First-principles data

- C10H12BN3O2 [Pc, no. 7]: r²SCAN+rVV10 shortest B–O distance 1.45 Å
- Co5RuAl6 [Cmmm]: r²SCAN shortest Co–Al distance 2.44 Å, shortest Ru–Al distance 2.49 Å
- LiTiVSe4 [Cm, no. 8]: r²SCAN shortest Ti–Se distance 2.50 Å, shortest V–Se distance 2.55 Å, shortest Li–Se distance 2.69 Å
- CaLa2Ir9 [R-3m]: r²SCAN Ir–Ir nearest-neighbor distance 2.58 Å, shortest Ca–Ir distance 3.09 Å, shortest La–Ir distance 3.10 Å
- Rb3CeBi2Te6 [C2/m, no. 12]: r²SCAN+rVV10 shortest Bi–Te distance 3.16 Å, shortest Ce–Te distance 3.21 Å, shortest Rb–Te distance 3.61 Å
- K2AgNbTe4 [Fddd, no. 70]: r²SCAN+rVV10 shortest Nb–Te distance 2.63 Å, shortest Ag–Te distance 2.79 Å, shortest K–Te distance 3.64 Å
- Nb5GaGe2 [I4/mcm, no. 140]: r²SCAN Ga–Ga nearest-neighbor distance 2.56 Å, Nb–Nb nearest-neighbor distance 2.56 Å, shortest Nb–Ge distance 2.70 Å
- CeY2NpO8 [Pmmm, no. 47]: r²SCAN+U shortest Np–O distance 2.14 Å, shortest Ce–O distance 2.32 Å, shortest Y–O distance 2.32 Å
- K2FeAlB2P4O16(OH)2 [P1, no. 1]: r²SCAN+U shortest H–O distance 0.96 Å, shortest B–O distance 1.45 Å, shortest P–O distance 1.51 Å, shortest Al–O distance 1.87 Å, shortest Fe–O distance 1.95 Å, shortest K–O distance 2.74 Å
- Chevrel-phase PrMo6S8: r²SCAN shortest Mo–S distance 2.40 Å, shortest Pr–S distance 2.81 Å
- PbAs2I8 [P-1, no. 2]: r²SCAN+rVV10 shortest As–I distance 2.58 Å, shortest Pb–I distance 3.18 Å
- Cs3RbTl2F6 [C2/m, no. 12]: r²SCAN shortest Tl–F distance 2.80 Å, shortest Rb–F distance 2.83 Å, shortest Cs–F distance 2.95 Å
- C16H14N2O [P-1, no. 2]: r²SCAN+rVV10 shortest H–N distance 1.02 Å, shortest C–H distance 1.08 Å, shortest C–O distance 1.22 Å, shortest C–N distance 1.37 Å, C–C nearest-neighbor distance 1.38 Å
- Pb4I3Br5 [P3m1, no. 156]: r²SCAN+rVV10 shortest Pb–Br distance 3.05 Å, shortest Pb–I distance 3.22 Å
- C11H12NO5P [P21, no. 4]: r²SCAN+rVV10 shortest C–H distance 1.08 Å, shortest C–O distance 1.21 Å, shortest C–N distance 1.34 Å, C–C nearest-neighbor distance 1.39 Å, shortest P–O distance 1.63 Å
- FrHS2O6F2 [C2/c, no. 15]: r²SCAN shortest H–O distance 1.20 Å, shortest S–O distance 1.43 Å, shortest S–F distance 1.59 Å, shortest Fr–O distance 3.20 Å
- Cs2SnF6 (cesium hexafluorostannate) [P-3m1, no. 164]: r²SCAN shortest Sn–F distance 1.98 Å, shortest Cs–F distance 3.12 Å
- Sc2AlSi2 [P4/mbm]: r²SCAN Si–Si nearest-neighbor distance 2.35 Å, shortest Al–Si distance 2.60 Å, shortest Sc–Si distance 2.72 Å
- CaAuCd [Pnma, no. 62]: r²SCAN shortest Au–Cd distance 2.85 Å, shortest Ca–Au distance 3.10 Å
- Mn6O5F7 [C2, no. 5]: r²SCAN+U shortest Mn–O distance 1.85 Å, shortest Mn–F distance 1.98 Å
- Ba2VO4 [Pnma, no. 62]: r²SCAN+U shortest V–O distance 1.78 Å, shortest Ba–O distance 2.58 Å
- Zr2FePd [P4/mmm, no. 123]: r²SCAN shortest Zr–Fe distance 2.78 Å, shortest Zr–Pd distance 2.90 Å
- Y3CuAg [Cmcm, no. 63]: r²SCAN shortest Y–Ag distance 3.06 Å, shortest Y–Cu distance 3.06 Å
- Ag5BiTe6 [C2/m]: r²SCAN+rVV10 shortest Ag–Te distance 2.85 Å, shortest Bi–Te distance 3.07 Å
- Pd4Cu3Sb2 [C2/m, no. 12]: r²SCAN Cu–Cu nearest-neighbor distance 2.51 Å, shortest Pd–Cu distance 2.68 Å, shortest Cu–Sb distance 2.70 Å, shortest Pd–Sb distance 2.70 Å
- AcInTeO6 [P-31c, no. 163]: r²SCAN shortest Te–O distance 1.93 Å, shortest In–O distance 2.16 Å, shortest Ac–O distance 2.54 Å
- Ag2MgInS4 [I-4, no. 82]: r²SCAN shortest Mg–S distance 2.45 Å, shortest In–S distance 2.47 Å, shortest Ag–S distance 2.51 Å
- LaNiGa2 [Cmmm, no. 65]: r²SCAN shortest Ni–Ga distance 2.43 Å, shortest La–Ga distance 3.23 Å
- BaAgInGe2 [I-4m2, no. 119]: r²SCAN Ge–Ge nearest-neighbor distance 2.53 Å, shortest Ag–Ge distance 2.80 Å, shortest In–Ge distance 2.80 Å, shortest Ba–Ge distance 3.57 Å
- TiWAs4 [Cm, no. 8]: r²SCAN As–As nearest-neighbor distance 2.44 Å, shortest W–As distance 2.60 Å, shortest Ti–As distance 2.63 Å
- Na2SrZrF8 [I-4, no. 82]: r²SCAN shortest Zr–F distance 2.11 Å, shortest Na–F distance 2.18 Å, shortest Sr–F distance 2.44 Å
- Tl2Ag2USe4 [C2/m, no. 12]: r²SCAN+rVV10 shortest Ag–Se distance 2.62 Å, shortest U–Se distance 2.85 Å, shortest Tl–Se distance 3.29 Å